NaSnN(11-20) surface (space group P6_3mc), slab thickness = 5.0 Å
functional: r²SCAN
electron affinity: 2.10 eV

rhombohedral BiAlO3 (space group R3c), (11-20) surface, 5.4 Å film
functional: HSE06@PBE
electron affinity: 1.88 eV

wurtzite GaAs(10-10) surface, slab thickness = 13.7 Å
functional: revPBE+D3(BJ)
electron affinity: 3.72 eV
experiment: GaAs (zincblende, F-43m): electron affinity = 4.1 eV (300 K)

CrSBr (space group Pmmn), free-standing 2D crystal, 2L
functional: HSE
electron affinity: 5.15 eV

Ga4AlAs5(100) surface (space group Imm2), slab thickness = 8.1 Å
functional: HSE06@PBE
electron affinity: 3.77 eV

In2GaAlN4 (space group Cm), (010) surface, 6.7 Å film
functional: BLYP
electron affinity: 4.10 eV

wurtzite CdTe (space group P63mc), (10-10) surface, 12.1 Å film
functional: r²SCAN+D4
electron affinity: 3.83 eV
experiment: CdTe (zinc blende, F-43m): electron affinity = 4.3 eV

AlN (space group F-43m), (110) surface, 13.9 Å film
functional: GGA-PBEsol
electron affinity: 3.03 eV
experiment: AlN (phase not stated): electron affinity = 1.9 eV (clean surface, approximate)

Sb4SeTe5 (space group P2/m), free-standing 2D crystal, 1L
functional: LDA
electron affinity: 4.31 eV

rutile TiO2(100) surface, slab thickness = 11.5 Å
functional: HSE
electron affinity: 5.07 eV
experiment: TiO2 (rutile, P42/mnm): electron affinity = 4 eV

WMoTe4, free-standing 2D crystal
functional: GGA-PBE
electron affinity: 3.72 eV

Bi2OS2, free-standing 2D crystal
functional: PBE0@PBE
electron affinity: 3.65 eV

BeCd2SSe2(010) surface (space group Imm2), slab thickness = 6.1 Å
functional: GGA-PBEsol
electron affinity: 3.91 eV

wurtzite GaP (space group P63mc), (11-20) surface, 15.3 Å film
functional: RPBE+D3
electron affinity: 3.74 eV
experiment: GaP (F-43m): electron affinity = 4 eV (300 K)

MgZn2O3 (space group Cmc21), (110) surface, 9.7 Å film
functional: HSE
electron affinity: 3.39 eV

MgZnO2(11-20) surface (space group P3m1), slab thickness = 4.9 Å
functional: GGA-PBE
electron affinity: 3.51 eV

α-GeTe(11-20) surface (space group R3m), slab thickness = 10.6 Å
functional: r²SCAN
electron affinity: 4.21 eV
experiment: GeTe (R3m): electron affinity = 4.2 eV (2e+20 carriers per cm³, from Al-Al2O3-GeTe junction, tunnelling)

BiSbSeTe2 (space group Pm), sheet, 2 layers
functional: PBE+D3
remark: doubtful
electron affinity: 4.22 eV

Mo2S3Se (space group Cm), free-standing 2D crystal, 1L
functional: HSE06@PBE
remark: doubtful
electron affinity: 3.86 eV

rock-salt MgS (space group Fm-3m), (001) surface, 12.9 Å film
functional: r²SCAN
electron affinity: 2.35 eV

HCdOCl(11-20) surface (space group P6_3mc), slab thickness = 5.5 Å
functional: r²SCAN
electron affinity: 4.13 eV

As4S3Se3 (space group Cm), free-standing 2D crystal, 1L
functional: PBE+D3(BJ)
electron affinity: 4.44 eV

AlGaN2(11-20) surface (space group P3m1), slab thickness = 4.7 Å
functional: GGA-PBE
electron affinity: 3.79 eV

GaAlAsSb(11-20) surface (space group R3m), slab thickness = 12.6 Å
functional: HSE
electron affinity: 3.90 eV